Q: What does EV93 give for CdCaSe<sub>2</sub> [No. 166] (on the lattice of CaMgSe2)?
A: The computed band gap is 2.32 eV.

Q: What does r2SCAN give for RbIF [No. 139]?
A: The volume is 30.5 Å³/atom.

Task: estimate the optB88-vdW result for Sc<sub>2</sub>S<sub>2</sub>Se [No. 71].
Answer: volume 22.6 Å³/atom

Task: estimate the PBE0 result for InGa2AlO6 [P1].
Answer: computed band gap 4.89 eV

Q: What does SCAN give for WRu2Zn [Fm-3m] (at 10 GPa)?
A: The density of states within about 0.2 eV of the Fermi level is 0.106 states/eV per atom.

Task: estimate the PET-OMAD-S (machine-learned potential) result for Al<sub>2</sub>PtLi [No. 225] (remark: without LO-TO splitting).
Answer: highest zone-center phonon 418 cm-1

Task: estimate the HISS result for AlAg<sub>2</sub>La<sub>2</sub> [No. 71].
Answer: density of states within about 0.2 eV of the Fermi level 0.690 states/eV per atom

Q: What does r2SCAN give for K<sub>2</sub>TeCl<sub>4</sub> [No. 139]?
A: The electron effective mass is 0.80 m_e.